The (0001) surface of Ni$_2$In$_3$ (P$\bar{3}$m1, #164) (5.2 Å thin film) was studied in MACE-MPA-0 (machine-learned potential), where its surface energy per unit area equals 0.9 J m-2. SiC$_3$O$_8$ (C2, #5) was studied in r2SCAN, where its ΔH$_f$ equals -1.4 eV per atom.